DFT results

With r2SCAN, we obtain for bulk diffusion of silicon in bcc tungsten (remark: this method missed its lab check) a migration barrier of the pair of substitutional Si and a vacancy on W sites of 2.02 eV.